Compound & Theory & Remark & Result \\
\hline
interface between V$_3$Ru and amorphous Al$_2$O$_3$ & DFT-r2SCAN & a learned potential made the glass & work function of the parted electrode 3.885 eV; unrelaxed work of separation 2.898 J/m² \\
crystalline RuZn on amorphous Al2O3 with 4.5 O/nm² between them & DFT-r2SCAN & a learned potential made the glass & work function of the parted electrode 5.331 eV; unrelaxed work of separation 1.987 J/m² \\
interface between Ru$_3$Tc and amorphous ZrO$_2$ & DFT-r2SCAN & a learned potential made the glass & work function of the parted electrode 4.505 eV; unrelaxed work of separation 2.280 J/m² \\
crystalline CrPd on amorphous Al2O3 with 7 O/nm² between them & DFT-r2SCAN & a learned potential made the glass & work function of the parted electrode 5.318 eV; unrelaxed work of separation 2.097 J/m² \\
interface between W$_3$Si and amorphous ZrO$_2$ & DFT-r2SCAN & a learned potential made the glass & work function of the parted electrode 4.361 eV; unrelaxed work of separation 2.220 J/m² \\
interface between LaPt and amorphous HfO$_2$ & DFT-r2SCAN & a learned potential made the glass & work function of the parted electrode 2.630 eV; unrelaxed work of separation 2.823 J/m² \\
interface between Pt$_3$Ir and amorphous ZrO$_2$ & DFT-r2SCAN & a learned potential made the glass & work function of the parted electrode 5.327 eV; unrelaxed work of separation 1.575 J/m² \\
crystalline MoW on amorphous HfO2 with 4.5 O/nm² between them & DFT-r2SCAN & a learned potential made the glass & work function of the parted electrode 5.170 eV; unrelaxed work of separation 2.595 J/m² \\
interface between BeZn and amorphous ZrO$_2$ & DFT-r2SCAN & a learned potential made the glass & work function of the parted electrode 4.107 eV; unrelaxed work of separation 2.532 J/m² \\
interface between crystalline Ru$_3$W and amorphous HfO$_2$ & DFT-r2SCAN & a learned potential made the glass & work function of the parted electrode 4.861 eV; unrelaxed work of separation 2.036 J/m² \\
crystalline Al on amorphous Al2O3 with 2 O/nm² between them & DFT-r2SCAN & a learned potential made the glass & work function of the parted electrode 4.098 eV; unrelaxed work of separation 1.579 J/m² \\
interface between crystalline WN and amorphous HfSiO$_4$, interfacial oxygen 7 nm⁻² & DFT-r2SCAN & a learned potential made the glass & work function of the parted electrode 6.120 eV \\
crystalline TaAlN2 on amorphous HfO2 with 7 O/nm² between them & DFT-r2SCAN & a learned potential made the glass & work function of the parted electrode 6.087 eV \\
largely disordered MgSc on amorphous HfO2 with 4.5 O/nm² between them & DFT-r2SCAN & a learned potential made the glass & work function of the parted electrode 3.377 eV \\
crystalline Ir3Zr on amorphous HfO2 & DFT-r2SCAN & a learned potential made the glass & work function of the parted electrode 4.101 eV; unrelaxed work of separation 3.442 J/m² \\
interface between crystalline Mo$_3$Ta and amorphous HfSiO$_4$, interfacial oxygen 4.5 nm⁻² & DFT-r2SCAN & a learned potential made the glass & work function of the parted electrode 5.002 eV; unrelaxed work of separation 1.793 J/m² \\
interface between crystalline OsTa and amorphous Al$_2$O$_3$, interfacial oxygen 2 nm⁻² & DFT-r2SCAN & a learned potential made the glass & work function of the parted electrode 4.746 eV; unrelaxed work of separation 3.054 J/m² \\
interface between Ta$_3$Sr and amorphous ZrO$_2$ & DFT-r2SCAN & a learned potential made the glass & work function of the parted electrode 2.705 eV; unrelaxed work of separation 2.991 J/m² \\
Zn3Ir on amorphous ZrO2 & DFT-r2SCAN & a learned potential made the glass & work function of the parted electrode 3.988 eV; unrelaxed work of separation 1.195 J/m² \\
crystalline HfWC2 on amorphous HfSiO4 with 7 O/nm² between them & DFT-r2SCAN & a learned potential made the glass & work function of the parted electrode 5.026 eV \\
interface between crystalline OsTi and amorphous Al$_2$O$_3$, interfacial oxygen 2 nm⁻² & DFT-r2SCAN & a learned potential made the glass & work function of the parted electrode 4.515 eV; unrelaxed work of separation 3.333 J/m² \\
interface between largely disordered Re$_3$Pb and amorphous ZrO$_2$, interfacial oxygen 2 nm⁻² & DFT-r2SCAN & a learned potential made the glass & work function of the parted electrode 4.625 eV; unrelaxed work of separation 1.595 J/m² \\
interface between crystalline HfTiN$_2$ and amorphous HfO$_2$, interfacial oxygen 7 nm⁻² & DFT-r2SCAN & a learned potential made the glass & work function of the parted electrode 5.439 eV \\
interface between W$_3$Zr and amorphous HfO$_2$ & DFT-r2SCAN & a learned potential made the glass & work function of the parted electrode 3.635 eV; unrelaxed work of separation 3.175 J/m² \\